First-principles data

Crystal  System  Method  Remark  E_seg vs. slab center (negative favors segregation) [eV per La]
unsupported (-111) nanosheet comprising 6 cationic layers of m-HfO2 (P21/c)  2x1 cell, bare film, La-doped at 2 Hf sites with 1 O vacancy, cell area 87 Å², dopants in the 2nd cation layer  r2SCAN+rVV10  this method missed its lab check  -0.131